Simulation summary

| Crystal | Space group | Functional | Result |
|---|---|---|---|
| InCoSr₂O₅ | Cmc2₁ | r2SCAN+U | EFG V_zz (Co) 12.9 ×10²¹ V/m²; EFG asymmetry parameter η at the Co site 0.82; absolute value of the nuclear quadrupole coupling constant of cobalt 131 MHz; highest-frequency Co NQR line 26.0 MHz; EFG V_zz (In) 5.40 ×10²¹ V/m²; EFG asymmetry parameter η at the In site 0.72 |
| Hf3Ti2Zn | Cmmm | r²SCAN | formation energy per atom -0.02 eV per atom |
| Cu₂Pt₃Mg | Cmmm | r²SCAN | volume 14.1 A^3/atom |
| NdCeN₂ | R3̄m | r²SCAN | interband contribution to ε_2 at 0.5 eV 43; interband contribution to ε_2 at 0.75 eV 10; interband contribution to ε_2 at 1 eV 4.7; interband contribution to ε_2 at 1.25 eV 4.7; interband contribution to ε_2 at 1.5 eV 4.8; interband contribution to ε_2 at 2 eV 8.5 |